Relaxed structures from a DFT study of Ge on Ga's site at the Ga core of the perfect 60° dislocation in GaAs (F-43m)

They can include metastable forms and reference structures, such as a clean host or a free molecule. Learned potentials proposed many of the starting structures, and made any amorphous part.

The defect in the dipole's cell (As288Ga287Ge, charge -1), relaxed in r2SCAN:
576
Lattice="18.9511 -19.7375 -0.8986 22.6495 19.7375 0.508 0 0 16.0337" pbc="T T T"
As 24.852 -0.427 -0.197
Ga 27.097 0.483 -0.21
As 23.016 -3.705 0.016
Ga 18.331 -2.882 0
Ga 25.325 -2.865 0.027
Ga 23.178 -6.168 0.143
As 16.096 -3.757 0.087
As 20.65 -16.854 0.202
Ga 23.027 -16.021 0.202
As 23.189 -13.555 0.234
As 25.605 -10.271 0.231
Ga 20.924 -9.45 0.222
As 20.871 -6.99 0.163
As 27.955 -6.914 0.209
Ga 16.26 -6.199 0.224
As 30.339 -3.434 0.189
Ga 16.134 -16.032 0.259
As 16.275 -13.58 0.323
Ga 25.552 -12.761 0.251
Ga 18.577 -12.739 0.263
As 18.62 -10.284 0.266
Ga 27.951 -9.432 0.271
Ga 30.301 -5.984 0.269
Ga 14.058 -9.49 0.387
As 14.005 -7.066 0.39
Ga 11.643 -3.02 0.416
As 11.138 -0.645 0.387
As 11.774 -10.304 0.516
Ga 32.888 -2.776 0.462
Ga 9.47 -6.37 0.622
As 33.663 -0.368 0.605
As 40.457 -0.437 0.635
Ga 36.034 0.443 0.637
As 7.157 -7.049 0.727
As 9.469 -3.987 0.744
As 36.476 2.873 0.824
Ga 5.168 -2.853 0.874
Ga 1.216 0.447 1.033
Ga 32.081 3.921 1.04
Ga 34.424 7.023 0.967
As 5.708 -0.437 1.069
Ga 8.133 0.332 1.066
As 8.82 2.746 1.138
As 32.115 6.321 1.085
Ga 29.806 10.28 1.171
Ga 11.355 3.453 1.268
As 11.312 6.005 1.252
Ga 13.648 6.927 1.331
Ga 27.544 7.098 1.264
As 13.653 9.448 1.276
As 27.508 9.515 1.268
Ga 16 10.269 1.345
As 16.064 12.754 1.339
Ga 25.326 13.597 1.344
As 29.903 2.983 1.365
As 18.401 6.153 1.415
As 25.309 6.177 1.376
Ga 20.709 6.981 1.417
As 20.665 9.444 1.381
Ga 22.97 10.282 1.36
As 23.023 12.74 1.38
Ga 18.424 13.553 1.387
As 18.632 16.016 1.436
As 25.5 16.048 1.416
As 14.444 -0.543 1.549
As 16.25 2.836 1.469
As 23.212 2.861 1.53
Ga 18.554 3.686 1.503
Ga 25.462 3.723 1.473
Ga 21.006 16.865 1.453
Ga 16.673 0.386 1.673
Ga 23.605 0.417 1.743
As 21.35 -0.443 1.752
As 28.352 -0.35 1.83
As 19.514 -3.719 2.026
Ga 21.79 -2.883 1.989
As 26.601 -3.657 2.071
Ga 14.93 -2.93 2.073
Ga 28.943 -2.748 2.121
Ga 19.542 -16.019 2.217
Ga 22.037 -12.732 2.239
As 22.089 -10.268 2.228
Ga 24.419 -9.45 2.225
As 17.414 -7.018 2.227
As 24.383 -6.978 2.162
Ga 19.692 -6.173 2.159
Ga 26.708 -6.13 2.189
As 17.211 -16.88 2.25
As 19.709 -13.562 2.26
Ga 15.169 -12.741 2.344
As 29.115 -10.313 2.295
Ga 17.474 -9.465 2.275
As 31.471 -6.88 2.308
As 15.19 -10.304 2.374
Ga 12.867 -6.266 2.412
Ga 33.854 -6.132 2.437
As 12.748 -3.853 2.399
Ga 10.632 -9.521 2.54
As 34.032 -3.655 2.473
Ga 36.469 -2.868 2.545
As 10.61 -7.122 2.598
As 37.046 -0.446 2.639
Ge 32.641 0.649 2.591
Ga 39.402 0.42 2.652
Ga 30.239 0.867 2.741
Ga 6.07 -6.205 2.756
Ga 8.459 -3.093 2.791
As 6.157 -3.773 2.853
Ga 35.466 3.762 2.862
As 35.527 6.191 2.944
As 2.276 -0.409 3.039
As 33.171 3.039 2.991
As 9.049 -0.725 3.093
Ga 4.653 0.44 3.073
As 5.205 2.868 3.104
Ga 7.652 3.624 3.137
Ga 30.969 7.118 3.099
As 7.758 6.116 3.162
Ga 10.137 6.896 3.236
As 30.959 9.521 3.152
As 12.666 2.707 3.312
Ga 28.756 3.986 3.265
As 28.674 6.379 3.265
Ga 12.484 10.327 3.26
Ga 26.385 10.316 3.293
As 26.419 12.751 3.332
Ga 13.147 0.235 3.432
Ga 14.987 3.638 3.43
As 14.875 6.125 3.359
As 21.88 6.159 3.427
Ga 17.205 6.967 3.405
Ga 24.161 7.004 3.38
As 17.176 9.444 3.362
As 24.107 9.456 3.358
Ga 19.507 10.263 3.384
As 19.569 12.729 3.393
Ga 21.898 13.566 3.393
Ga 24.432 16.896 3.437
As 19.763 2.858 3.534
As 26.62 2.885 3.465
Ga 22.04 3.7 3.516
As 22.098 16.025 3.452
As 17.896 -0.445 3.725
Ga 20.157 0.41 3.722
Ga 27.014 0.419 3.742
As 24.771 -0.436 3.788
As 23.005 -3.713 4.023
Ga 18.333 -2.88 4.009
Ga 25.308 -2.865 4.026
As 16.097 -3.755 4.095
As 20.648 -16.856 4.215
Ga 23.026 -16.022 4.213
As 23.188 -13.555 4.244
As 25.605 -10.269 4.24
Ga 20.921 -9.453 4.23
As 20.866 -6.995 4.172
As 27.956 -6.909 4.216
Ga 16.263 -6.196 4.232
Ga 23.172 -6.173 4.15
As 30.339 -3.409 4.19
Ga 16.126 -16.036 4.27
As 16.272 -13.583 4.332
Ga 25.552 -12.76 4.26
Ga 18.574 -12.741 4.271
As 18.617 -10.287 4.274
Ga 27.951 -9.427 4.28
Ga 30.298 -5.962 4.28
Ga 14.063 -9.483 4.394
As 14.008 -7.06 4.398
Ga 11.644 -3.018 4.424
Ga 32.897 -2.723 4.449
As 11.138 -0.643 4.395
As 11.78 -10.289 4.52
Ga 9.471 -6.369 4.63
As 33.609 -0.317 4.617
Ga 35.983 0.433 4.639
As 7.158 -7.046 4.737
As 40.442 -0.436 4.663
As 9.469 -3.986 4.752
As 36.474 2.86 4.843
Ga 5.17 -2.854 4.884
Ga 34.434 7.042 4.968
As 5.711 -0.438 5.079
Ga 8.136 0.332 5.076
Ga 1.207 0.444 5.053
As 8.822 2.746 5.147
Ga 32.089 3.965 5.052
As 32.124 6.358 5.066
Ga 29.807 10.283 5.181
Ga 30.239 0.902 5.269
As 29.813 3.276 5.298
Ga 11.357 3.453 5.277
As 11.313 6.006 5.261
Ga 13.649 6.928 5.339
Ga 27.539 7.108 5.297
As 13.654 9.45 5.285
As 27.507 9.523 5.292
Ga 25.454 3.73 5.436
As 18.403 6.152 5.425
As 25.305 6.184 5.384
Ga 20.711 6.981 5.425
As 20.667 9.444 5.39
Ga 16 10.274 5.357
Ga 22.972 10.281 5.369
As 23.025 12.739 5.389
As 16.062 12.761 5.354
Ga 18.422 13.557 5.399
Ga 25.327 13.595 5.353
As 25.502 16.047 5.426
As 16.251 2.836 5.479
As 23.209 2.863 5.538
Ga 18.554 3.686 5.513
As 18.623 16.021 5.454
Ga 20.998 16.865 5.466
As 14.445 -0.543 5.558
Ga 16.674 0.386 5.682
As 21.352 -0.44 5.772
As 28.238 -0.312 5.812
Ga 23.609 0.42 5.764
As 19.514 -3.718 6.036
Ga 21.79 -2.881 5.998
As 26.601 -3.643 6.07
Ga 14.931 -2.93 6.082
Ga 28.931 -2.696 6.107
Ga 19.534 -16.021 6.227
Ga 22.035 -12.731 6.248
As 22.088 -10.267 6.237
Ga 24.419 -9.447 6.233
As 17.414 -7.017 6.236
As 24.385 -6.973 6.17
Ga 19.692 -6.173 6.168
Ga 26.709 -6.119 6.193
As 17.201 -16.884 6.262
As 19.705 -13.563 6.268
As 29.116 -10.311 6.302
Ga 17.474 -9.464 6.284
As 31.471 -6.875 6.311
Ga 15.165 -12.739 6.35
As 15.191 -10.302 6.382
Ga 12.867 -6.266 6.42
Ga 33.848 -6.103 6.445
As 12.748 -3.853 6.408
Ga 10.633 -9.522 6.549
As 34.006 -3.617 6.486
Ga 32.335 0.708 6.544
As 10.61 -7.123 6.607
Ga 36.445 -2.858 6.559
As 36.975 -0.432 6.667
Ga 39.354 0.419 6.673
Ga 6.072 -6.205 6.767
Ga 8.461 -3.092 6.8
As 6.159 -3.773 6.863
Ga 35.416 3.767 6.855
As 35.524 6.196 6.946
As 33.138 3.021 6.978
As 9.052 -0.725 7.102
As 2.277 -0.413 7.051
Ga 4.654 0.438 7.083
As 5.206 2.867 7.114
Ga 7.653 3.624 7.146
Ga 30.981 7.111 7.105
As 7.758 6.116 7.17
Ga 10.137 6.897 7.244
As 30.96 9.516 7.16
As 12.667 2.707 7.321
Ga 28.715 3.976 7.307
As 28.683 6.374 7.301
Ga 12.484 10.332 7.266
Ga 26.383 10.323 7.312
As 26.419 12.756 7.346
Ga 13.148 0.235 7.441
Ga 14.988 3.638 7.439
As 14.877 6.125 7.368
As 21.878 6.16 7.438
Ga 17.206 6.967 7.414
Ga 24.159 7.004 7.39
As 17.177 9.445 7.371
As 24.108 9.456 7.369
Ga 19.508 10.263 7.393
As 19.57 12.729 7.402
Ga 21.899 13.564 7.403
Ga 24.433 16.892 7.447
As 19.764 2.858 7.545
As 26.574 2.932 7.478
Ga 22.04 3.703 7.524
As 22.098 16.023 7.461
As 17.893 -0.446 7.737
Ga 20.153 0.41 7.735
Ga 27.045 0.517 7.744
As 24.819 -0.416 7.811
As 23.014 -3.703 8.031
Ga 18.333 -2.881 8.018
Ga 25.319 -2.853 8.029
As 16.097 -3.756 8.104
As 20.644 -16.856 8.222
Ga 23.024 -16.022 8.221
As 25.604 -10.27 8.247
Ga 20.921 -9.451 8.238
As 20.87 -6.991 8.18
As 27.953 -6.911 8.22
Ga 16.262 -6.196 8.241
Ga 23.177 -6.166 8.157
As 30.323 -3.417 8.183
Ga 16.102 -16.041 8.272
As 16.265 -13.585 8.339
As 23.187 -13.555 8.251
Ga 25.551 -12.76 8.268
Ga 18.569 -12.742 8.279
As 18.617 -10.286 8.283
Ga 27.95 -9.429 8.286
Ga 30.292 -5.968 8.28
Ga 14.061 -9.485 8.402
As 14.007 -7.062 8.407
Ga 11.645 -3.019 8.434
As 11.14 -0.644 8.404
As 11.779 -10.294 8.528
Ga 32.854 -2.699 8.476
Ga 9.472 -6.369 8.639
As 33.394 -0.263 8.58
Ga 35.835 0.446 8.644
As 7.16 -7.049 8.746
As 40.432 -0.437 8.665
As 9.47 -3.986 8.761
As 36.438 2.862 8.836
Ga 5.171 -2.856 8.893
Ga 32.131 3.952 9.012
Ga 34.432 7.035 8.973
As 5.715 -0.44 9.087
Ga 8.138 0.331 9.084
Ga 1.201 0.445 9.057
As 32.122 6.346 9.08
As 8.823 2.745 9.155
As 29.883 3.149 9.245
Ga 29.81 10.279 9.191
Ga 11.357 3.453 9.285
As 11.313 6.006 9.269
Ga 13.649 6.929 9.346
Ga 27.542 7.114 9.318
As 13.653 9.451 9.291
As 27.508 9.527 9.309
As 18.403 6.152 9.434
As 25.304 6.195 9.401
Ga 20.711 6.98 9.437
As 20.667 9.443 9.4
Ga 15.998 10.28 9.361
Ga 22.972 10.279 9.38
As 23.026 12.737 9.399
As 16.059 12.77 9.355
Ga 18.421 13.561 9.405
Ga 25.328 13.592 9.368
As 25.503 16.044 9.437
As 16.252 2.835 9.488
Ga 18.556 3.686 9.524
Ga 25.434 3.746 9.471
As 18.619 16.024 9.457
Ga 20.993 16.864 9.472
As 14.445 -0.544 9.568
As 23.2 2.863 9.554
Ga 16.674 0.386 9.694
As 21.358 -0.439 9.782
As 28.258 -0.352 9.804
Ga 23.615 0.422 9.769
As 19.517 -3.716 10.044
Ga 21.793 -2.879 10.007
As 26.602 -3.649 10.079
Ga 14.93 -2.931 10.091
Ga 28.949 -2.757 10.128
Ga 30.245 0.917 10.074
Ga 19.526 -16.021 10.231
As 22.088 -10.266 10.245
Ga 24.419 -9.448 10.241
As 17.416 -7.015 10.245
As 24.386 -6.973 10.178
Ga 19.694 -6.171 10.177
Ga 26.713 -6.127 10.201
As 17.188 -16.883 10.263
As 19.702 -13.563 10.275
Ga 22.033 -12.732 10.255
As 29.115 -10.311 10.31
Ga 17.476 -9.461 10.292
As 31.471 -6.876 10.314
Ga 15.17 -12.734 10.359
As 15.193 -10.299 10.391
Ga 12.866 -6.268 10.429
As 12.748 -3.855 10.417
Ga 33.848 -6.106 10.451
As 34.007 -3.62 10.481
Ga 10.633 -9.526 10.557
As 10.61 -7.126 10.616
Ga 36.442 -2.853 10.561
As 36.939 -0.42 10.64
Ga 39.333 0.422 10.662
Ga 32.559 0.718 10.725
Ga 6.072 -6.21 10.777
Ga 8.461 -3.095 10.809
As 6.159 -3.777 10.872
Ga 35.446 3.781 10.868
As 2.281 -0.411 11.05
As 33.159 3.074 10.994
As 35.529 6.205 10.957
As 9.051 -0.727 11.111
Ga 4.656 0.44 11.087
As 5.207 2.868 11.12
Ga 30.991 7.104 11.116
Ga 7.654 3.624 11.153
As 7.758 6.116 11.178
As 30.961 9.509 11.171
As 12.666 2.706 11.329
Ga 28.763 3.916 11.277
As 28.706 6.324 11.292
Ga 10.137 6.897 11.251
Ga 12.484 10.331 11.272
Ga 26.388 10.313 11.333
Ga 13.145 0.234 11.448
Ga 14.986 3.637 11.447
As 14.875 6.125 11.375
Ga 17.203 6.968 11.42
Ga 24.159 7.006 11.408
As 17.175 9.446 11.375
As 24.108 9.457 11.382
Ga 19.505 10.264 11.4
As 19.569 12.729 11.407
As 26.421 12.748 11.36
Ga 21.898 13.564 11.409
As 26.597 2.918 11.48
Ga 22.041 3.702 11.544
As 21.879 6.159 11.451
As 22.099 16.022 11.465
Ga 24.432 16.896 11.451
As 19.765 2.858 11.558
As 17.898 -0.445 11.746
Ga 20.16 0.41 11.747
As 24.825 -0.429 11.818
Ga 27.049 0.5 11.768
As 23.016 -3.705 12.041
Ga 18.334 -2.88 12.027
Ga 25.324 -2.865 12.045
As 16.098 -3.756 12.113
As 20.645 -16.855 12.224
Ga 23.024 -16.021 12.226
Ga 20.923 -9.45 12.247
As 20.871 -6.99 12.189
As 27.956 -6.914 12.23
Ga 16.263 -6.196 12.249
Ga 23.178 -6.167 12.167
As 30.337 -3.429 12.207
Ga 16.113 -16.037 12.285
As 16.268 -13.583 12.349
As 23.187 -13.554 12.258
Ga 25.551 -12.761 12.276
Ga 18.572 -12.741 12.288
As 18.618 -10.285 12.291
As 25.604 -10.27 12.255
Ga 27.951 -9.431 12.295
Ga 30.299 -5.982 12.291
Ga 14.061 -9.486 12.411
As 14.007 -7.062 12.416
Ga 11.643 -3.022 12.442
As 11.139 -0.647 12.413
As 11.778 -10.296 12.539
Ga 32.881 -2.735 12.488
Ga 9.47 -6.375 12.648
As 40.438 -0.435 12.648
As 33.515 -0.317 12.693
Ga 35.921 0.442 12.678
As 7.158 -7.058 12.756
As 9.469 -3.99 12.77
Ga 5.17 -2.854 12.899
As 36.451 2.868 12.855
Ga 32.129 3.949 13.045
Ga 34.433 7.034 12.987
As 5.713 -0.438 13.093
Ga 8.137 0.331 13.091
Ga 1.205 0.447 13.053
As 32.123 6.343 13.099
As 8.822 2.746 13.163
Ga 29.81 10.269 13.202
As 29.891 3.116 13.273
Ga 11.356 3.453 13.293
As 11.312 6.006 13.277
Ga 27.569 7.053 13.329
As 13.653 9.449 13.298
As 27.52 9.482 13.316
As 18.4 6.152 13.44
As 25.313 6.181 13.41
Ga 13.648 6.928 13.354
Ga 20.706 6.982 13.444
As 20.663 9.444 13.407
Ga 15.998 10.275 13.368
Ga 22.968 10.281 13.389
As 23.024 12.739 13.406
As 16.06 12.764 13.359
Ga 18.421 13.559 13.41
Ga 25.324 13.601 13.371
As 25.501 16.051 13.442
As 16.248 2.835 13.496
Ga 18.552 3.686 13.531
Ga 25.465 3.734 13.492
As 18.623 16.023 13.454
Ga 20.998 16.866 13.475
As 14.442 -0.545 13.574
As 23.221 2.859 13.563
Ga 16.67 0.385 13.699
As 21.373 -0.437 13.791
As 28.279 -0.358 13.827
Ga 23.637 0.419 13.79
Ga 21.795 -2.879 14.017
As 19.519 -3.715 14.052
As 26.606 -3.653 14.095
Ga 14.928 -2.932 14.099
Ga 28.955 -2.765 14.147
Ga 30.284 0.883 14.113
Ga 19.539 -16.018 14.239
Ga 24.421 -9.448 14.25
As 24.387 -6.973 14.187
Ga 19.695 -6.17 14.185
Ga 26.715 -6.13 14.212
As 17.207 -16.88 14.271
As 19.708 -13.561 14.284
Ga 22.037 -12.73 14.264
As 22.09 -10.265 14.253
As 29.115 -10.313 14.319
Ga 17.477 -9.461 14.301
As 17.416 -7.014 14.253
As 31.473 -6.884 14.327
Ga 15.172 -12.733 14.369
As 15.193 -10.298 14.4
Ga 12.864 -6.271 14.438
As 12.747 -3.857 14.425
Ga 33.854 -6.127 14.461
As 34.027 -3.644 14.493
Ga 10.631 -9.532 14.569
As 10.608 -7.131 14.625
Ga 36.466 -2.867 14.57
As 37.027 -0.441 14.645
Ga 39.391 0.421 14.667
Ga 6.07 -6.206 14.781
Ga 8.46 -3.093 14.816
Ga 32.601 0.719 14.759
As 6.157 -3.774 14.879
Ga 35.448 3.785 14.883
As 33.161 3.078 15.026
As 35.531 6.207 14.971
As 9.049 -0.726 15.119
As 2.277 -0.408 15.054
Ga 4.653 0.44 15.093
As 5.205 2.868 15.127
Ga 30.987 7.092 15.137
Ga 7.652 3.624 15.161
As 7.758 6.116 15.186
As 30.959 9.499 15.183
As 12.665 2.706 15.337
As 28.722 6.265 15.319
Ga 10.137 6.895 15.26
Ga 12.485 10.324 15.282
Ga 26.384 10.319 15.316
Ga 28.809 3.835 15.378
As 14.874 6.125 15.384
Ga 17.203 6.967 15.429
Ga 24.158 7.001 15.413
As 17.175 9.444 15.384
As 24.107 9.454 15.385
Ga 19.504 10.264 15.408
As 19.568 12.73 15.414
As 26.418 12.754 15.356
Ga 21.897 13.566 15.417
Ga 13.145 0.235 15.457
As 26.611 2.897 15.506
Ga 14.985 3.638 15.455
Ga 22.043 3.701 15.545
As 21.877 6.159 15.453
As 22.099 16.025 15.471
Ga 24.432 16.898 15.46
As 19.765 2.858 15.56
As 17.892 -0.447 15.748
Ga 20.151 0.409 15.745
